r2SCAN meta-GGA gives intermetallic YRuCu in Imma (+1% biaxial strain in the (001) plane) a theoretical band gap of 0.00 eV.

HSE06 hybrid DFT gives Lu2B2O4SeS in Cm a theoretical band gap of 3.65 eV.

DSH gives gold bismuth sulfide (AuBiS2) in R-3m (+1.5% biaxial strain in the (0001) plane) a theoretical band gap of 1.43 eV.

PBEsol0 gives rubidium chromium sulfide (RbCrS2) in R3m (+2% biaxial strain in the (10-10) plane, other dimensions held) (remark: doubtful: the step to a band edge, which was taken from another method's bands, may not hold here) a theoretical band gap of 2.99 eV.

r2SCAN meta-GGA gives Ge7Si in Cm a theoretical band gap of 0.55 eV.

WC gives Fr2AgAsCl6 in Fm-3m (+2.4% biaxial strain in the (001) plane) a theoretical band gap of 1.05 eV.

HSE06 hybrid DFT gives CuZn6 in Fm-3m a theoretical band gap of 0.00 eV.

HSE03+SOC gives Zr4P2SeS3 in Pm a theoretical band gap of 0.00 eV.

r2SCAN+D3(BJ) predicts that AgBSe2 in Cc (at 4 GPa) has a theoretical band gap of 1.43 eV.

HSE06 hybrid DFT predicts that Al7As6Sb in R3m has a theoretical band gap of 1.14 eV.

DD-r2SCANH gives sodium strontium silver chloride (NaSr2AgCl6) in R3 a theoretical band gap of 7.06 eV.

r2SCAN+D3(BJ) predicts that calcium lithium indium sulfide (CaLi2InS4) in I-42m has a theoretical band gap of 0.00 eV.